Crystal; Symmetry; Functional; Wavelength (dip in reflectance) [nm]; Reflectance (dip in reflectance) [%]
Au5SnSi; P4/mmm; r2SCAN; 740; 67